We ran r²SCAN+rVV10 on Nb(110) slab, initially bare, with S surface coverage of 13.0 atoms per square nanometre (0.92 nm² cell) (remark: a rebuilt layer, which a real surface needn't reach; from a provisional projection) and found that its mean ICOHP before the modification step for the back bonds to niobium that remain intact, at a lifted surface niobium atom bonded to 1 of the added sulfur atoms is -1.94 eV and its post-modification mean ICOHP of intact back-bonds to Nb, for lifted surface Nb bonded to 1 added S is -1.76 eV.